First-principles data

Task: estimate the r2SCAN+rVV10 result for C3H5N9 (space group P-1) (remark: without LO-TO splitting).
Answer: top zone-centre optical mode 3380 cm⁻¹

Task: estimate the r²SCAN result for B2O6ScSr (space group R-3) (remark: without LO-TO splitting).
Answer: top zone-centre optical mode 1226 cm⁻¹